First-principles data

1. cyclic adsorbate cyclo[C(CH2CH3)CH2CH2CH2CH] on a Co(0001) slab: rev-vdW-DF2 shortest bond from adsorbate C to surface Co 2.07 Å, longest C-C bond length within the adsorbate 1.54 Å
2. CH3C(C)CH2 adsorbed on Al/Co-terminated CoAl(110): rev-vdW-DF2 shortest bond from adsorbate C to surface Co 1.77 Å, shortest bond from adsorbate C to surface Al 2.35 Å, longest C-C bond length within the adsorbate 1.51 Å, C-H bond length within the adsorbate 1.10 Å